crystal; theory; remark; result
film of KBr (110) on rhombohedral Al2O3 (01-12); r2SCAN+rVV10; -; "work of separation 0.480 J/m²; shortest distance across 2.56 Å; interface dipole -0.954 eV"
film of MgO (100) on NaScO2 (10-14); r2SCAN+rVV10; -; "work of separation 0.573 J/m²; shortest distance across 2.28 Å; interface dipole 0.129 eV"
film of IrGe (001) on Ga2AsP (001) [zincblende (100)]; r2SCAN+rVV10; this method failed a lab check: work of separation; work of separation 1.90 J/m²
film of NiAl (110) on hexagonal NbN (10-10), coincidence cell 2; r2SCAN+rVV10; -; "work of separation 2.13 J/m²; shortest distance across 2.02 Å; contact potential -0.680 eV"
film of RbTbS2 (0001) on Sb2TeSe2 (0001); r2SCAN+rVV10; -; "work of separation 0.247 J/m²; shortest distance across 3.87 Å; interface dipole -1.77 eV"
Pm-3m BaSnO3(100) on R-3m NaYS2(0001), fit 3; r2SCAN+rVV10; -; "work of separation 1.04 J/m²; shortest distance across 2.31 Å; interface dipole 1.80 eV"
film of CaMg2Bi2 (0001) on BaMoO4 (001); r2SCAN+rVV10; -; "work of separation 0.835 J/m²; shortest distance across 1.99 Å; interface dipole 0.508 eV"
film of Ca3GeO (121) on AgSbF6 (110); r2SCAN+rVV10; -; "work of separation 4.08 J/m²; shortest distance across 2.16 Å; interface dipole -3.73 eV"
R-3m KErS2(10-14) on Fm-3m GeTe(110); r2SCAN+rVV10; -; "work of separation 0.412 J/m²; shortest distance across 2.46 Å; interface dipole -0.851 eV"
film of Hf (0001) on Ag (111); r2SCAN+rVV10; -; "work of separation 2.99 J/m²; shortest distance across 2.71 Å; contact potential 0.0341 eV"
Pmmn Cu3Al(001) on Fm-3m CoSi2(111); r2SCAN+rVV10; -; "work of separation 2.68 J/m²; shortest distance across 2.20 Å; contact potential -0.421 eV"
film of Mg (10-11) on V6Si5 (010), coincidence cell 3; r2SCAN+rVV10; -; "work of separation 2.20 J/m²; shortest distance across 2.63 Å; contact potential -0.935 eV"
film of Xe (111) on KErTe2 (0001); r2SCAN+rVV10; -; "work of separation 0.151 J/m²; shortest distance across 3.70 Å; interface dipole 0.200 eV"
Fddd RuAl2(001) on Pnma BaH2(001); r2SCAN+rVV10; -; "work of separation 1.38 J/m²; shortest distance across 1.69 Å; interface dipole 2.56 eV"
film of Ba2PbO4 (001) on BaSnO3 (100), coincidence cell 4; r2SCAN+rVV10; -; "work of separation 1.16 J/m²; shortest distance across 2.00 Å; interface dipole -2.00 eV"
film of Ag (111) on Y2MoO6 (110); r2SCAN+rVV10; this method failed a lab check: work of separation; work of separation 0.431 J/m²